MEAM (force field) predicts that δ-Al3Ni2 has a minimum optical phonon frequency ω_min at the Γ point (imaginary modes negative) of 202.0 cm^-1.